Simulation summary

Calculations on Bi substituting for Nb in Nb3Ir [Pm-3n] (1 in 24) with r2SCAN meta-GGA yield a substitution energy E_sub of 1.96 eV.

Calculations on a neutral O vacancy defect (Vac(O)) (site 1 of 2) in Ca3TaO6 [R-3] (40-atom cell, chemical potentials of the pure elements) with r2SCAN meta-GGA yield a formation energy of -0.58 eV.

With GGA-PBEsol, we obtain for a neutral Pt vacancy defect (Vac(Pt)) (next to 6 Fe and 6 Ni) in Fe4Pt3Ni5 [Amm2] (24-atom cell, chemical potentials of the pure elements) (remark: doubtful: it relaxed to a cell whose proportions differ from the given one's by over 8%) a formation energy of 2.81 eV.

Calculations on Te replacing vanadium (Te(V)) in tetragonal scheelite BiVO4 [I4_1/a] (site fraction 1/4) with PBEsol+U (remark: doubtful) yield a total spin magnetic moment of the cell of 0.331 Bohr magnetons and a max. atomic spin moment m_s of 0.064 Bohr magnetons.

Calculations on ZnTiF6 [R-3] with r2SCAN meta-GGA yield a formation energy of -3.29 eV/atom.

Calculations on LiY3 [P6_3/mmc] with HSE06 hybrid DFT yield a mean density of states in a window of roughly ±0.4 eV centred on E_F of 1.284 states/eV per atom.

With HSE06 hybrid DFT, we obtain for Ag2GeS2Se(1 0 0) surface [Cmc2_1] (slab thickness = 5.9 Å) a calculated energy gap of 2.51 eV.

With GGA-PBEsol, we obtain for SrAu2Cu(11-20) surface [R-3m] (slab thickness = 11.1 Å) a surface energy per unit area of 0.94 J/m2.

With r2SCAN meta-GGA, we obtain for Zn replacing Au (Zn(Au)) in NaAuTe [P6_3/mmc] (site fraction 1/8) an a-axis length of 4.664 Å, a unit cell dimension c of 8.311 Å, an avg. dopant–NN distance (3 neighbors) of 2.704 Å and a change in average atomic volume of -1.750 %.

With HSE06 hybrid DFT, we obtain for ZrMo2SiC4(11-20) surface [P3m1] (slab thickness = 6.8 Å) (remark: doubtful) an electron affinity (EA) of 3.89 eV.

Calculations on CrIrGa2 [Fm-3m] with DFT-LDA yield a mean density of states in a window of roughly ±0.2 eV centred on E_F of 0.472 states/eV per atom, a Fermi-surface average of v_F of 3.458 10⁵ m/s, a DOS spin polarization near E_F of -14.59 % and a max. atomic spin moment m_s of 2.685 Bohr magnetons.

With AM05, we obtain for Nb2WSiGe5 [C2] (remark: doubtful: it includes the strain energy of another functional's geometry) a formation energy of -0.34 eV/atom.

With GGA-PBEsol, we obtain for neutral antisite Se on the Pb sublattice (Se(Pb)) (next to 4 S and 2 Se) in ordered PbS0.75Se0.25 [Fmm2] (32-atom cell, chemical potentials of the pure elements) a formation energy of 2.34 eV.

With HSE06 hybrid DFT, we obtain for the (110) surface of CdZnS2 [I-42d] (7.9 Å film) an electron affinity (EA) of 3.63 eV.

Calculations on As replacing N (As(N)) (site 4 of 4) in ordered Ga0.25Al0.75N [Cc] (site fraction 1/16) with MACE-MPA-0 (machine-learned potential) yield a substitution energy E_sub of 4.78 eV.

With r2SCAN meta-GGA, we obtain for Rb2NaP(10-10) surface [P6_3/mmc] (slab thickness = 18.2 Å) a surface energy per unit area of 0.47 J/m2.

Calculations on Zr2RuPd [P4/mmm] with GGA-PBEsol yield an atomic volume of 17.5 Å³ per atom.

Calculations on a neutral Au self-interstitial (Au(i)) in BaAuAgGe2 [I-4m2] (25 atoms per supercell) with r2SCAN+SOC yield a mean density of states in a window of roughly ±0.4 eV centred on E_F of 0.343 states/eV per atom.

Calculations on SrAgAl5Ga [P4mm] with HSE12s yield a mean density of states in a window of roughly ±0.4 eV centred on E_F of 0.243 states/eV per atom and a mixing enthalpy with respect to P4/mmm SrAgAl6 and P4/mmm SrAgGa6 of -34.65 meV/atom.

With DD-r2SCANH, we obtain for S substituting for I in H6AlO4I [C2/c] (1 in 4) (remark: doubtful) a calculated max. energy gap near E_F of 4.511 eV.

With HSE06 hybrid DFT, we obtain for Hf5ZrFeSn2 [Amm2] a formation energy of -0.23 eV/atom.

With r2SCAN meta-GGA, we obtain for CaY2As2(1 0 0) surface [P4/mbm] (slab thickness = 11.6 Å) a vacuum work function of 3.56 eV.

Calculations on a neutral Pt-on-Pd antisite (5-fold site) in Ca2PtPd3Al4 [P-4m2] (30-atom cell) with GGA-PBEsol yield a mean density of states in a window of roughly ±0.4 eV centred on E_F of 0.494 states/eV per atom.

Calculations on V3Ru(0 0 1) surface [Cmcm] (slab thickness = 6.3 Å) with WC yield a calculated energy gap of 0.00 eV.